First-principles data

Q: What does DFT-LDA give for the (010) In2Ni2Ca surface (#12) (11.9 Å thin film)?
A: The mean density of states in a window of roughly ±0.2 eV centred on EF is 0.723 states/eV per atom.

Q: What does DFT (PBEsol) give for In2ZnNiRh4 (#123)?
A: The elastic stiffness constant C13 is 170.4 GPa, the elastic stiffness constant C33 is 239.8 GPa, the elastic stiffness constant C44 is 104.3 GPa, the maximum local spin moment is 0.895 Bohr magnetons and the Poisson's ratio νH in the Hill approximation is 0.346.

Task: estimate the DFT-LDA result for AcOBr (P4/nmm) (remark: doubtful: it includes the strain energy of another functional's geometry).
Answer: formation energy per atom -3.4 eV atom⁻¹

Task: estimate the HSE06 hybrid DFT result for La substituting for Ca in Ca2Rh4InGa3 (C222) (1 in 6).
Answer: mean density of states in a window of roughly ±0.4 eV centred on EF 0.340 states/eV per atom

Task: estimate the HSE06 hybrid DFT result for the (110) Mo3Nb2Ti surface (#38) (7.8 Å thin film).
Answer: theoretical band gap 0.0 eV

Q: What does DFT (PBEsol) give for CrTa8 (#139)?
A: The bulk modulus B is 211 GPa.

Q: What does AM05 give for the (10-10) RuNb2 surface (#164) (3.9 Å thin film) (remark: doubtful: it includes the strain energy of another functional's geometry)?
A: The surface energy is 2.9 J m⁻².

Task: estimate the BEEF-vdW result for the (010) Pt5Rh2Fe2 surface (#69) (11.4 Å thin film).
Answer: WF 5.3 eV

Q: What does DFT (PBEsol) give for V_{P}[0] (site 4 of 4) in B3P2Sb (#156) (periodic cell with 48 atoms)?
A: The net magnetic moment of the simulation cell (spin only) is 1.023 Bohr magnetons.

Q: What does r2SCAN meta-GGA give for As_{Sb} (4-fold site) in Ni4La2GeSb3 (#115) (on 1 of 12 sublattice sites)?
A: The mean density of states in a window of roughly ±0.4 eV centred on EF is 0.518 states/eV per atom.

Q: What does r2SCAN+D3(BJ) give for an atomically thin sheet of As2S2Se (#14) (1-layer)?
A: The formation energy per atom is -0.1 eV atom⁻¹.

Q: What does DFT-LDA give for AuRhMn2Sb2 (#115)?
A: The spin polarisation of the electronic states near the Fermi level is 64.14 %, the maximum local spin moment is 3.646 Bohr magnetons, the MAE (positive for easy axis) is -0.037 meV/atom, the K_MCA (> 0 for an easy axis) is -0.300 MJ/m³ and the orbital magnetic moment μL of the most magnetic species is 0.044 Bohr magnetons.

Task: estimate the r2SCAN meta-GGA result for N_{O} (next to 3 Nb) in NbTaO5 (#11) (x_N = 5%).
Answer: a 3.906 Å, b-axis length 3.854 Å, c-axis lattice parameter 13.02 Å, mean distance between the dopant and its 3 nearest neighbours 2.107 Å and atomic volume change ΔΩ/Ω0 0.491 %

Task: estimate the optB86b-vdW result for a (100) film of BaMg2Ge2 (about 9 Å thick, with Cd for the outermost Mg).
Answer: theoretical band gap 0.0 eV

Task: estimate the r2SCAN+rVV10 result for RhFeSrAs2 (#119) (remark: doubtful: it includes the strain energy of another functional's geometry).
Answer: formation energy per atom -0.7 eV atom⁻¹

Q: What does HSE06 hybrid DFT give for Zn2Ni6C (#225) (remark: doubtful: it includes the strain energy of another functional's geometry)?
A: The formation energy per atom is -0.1 eV atom⁻¹.